When Rb8SeSTe2 [No. 10] is calculated with DFT-r2SCAN, the heat of formation is -1.21 eV/atom.
We ran DFT-r2SCAN on ScRbTe2 [No. 194] and found that its heat of formation is -1.48 eV/atom.
When Pd8Co [No. 139] is calculated with PET-OMat-S (machine-learned potential), the heat of formation is 0.00 eV/atom.
We ran DFT-HSE06 on SnSiGeSe6 [No. 5] and found that its heat of formation is -0.36 eV/atom.
We ran DFT-HSE06 on Ba3AsPO2Se6 [No. 156] and found that its heat of formation is -1.55 eV/atom.
When Ni2CoRu [No. 187] is calculated with MACE-MPA-0 (machine-learned potential), the heat of formation is 0.13 eV/atom.
When BaIrPtS6 [P312] is calculated with DFT-PBEsol, the heat of formation is -0.53 eV/atom.
We ran BEEF-vdW on Hg2ZnSe2Te [No. 1] (remark: doubtful: it includes the strain energy of another functional's geometry) and found that its heat of formation is -0.22 eV/atom.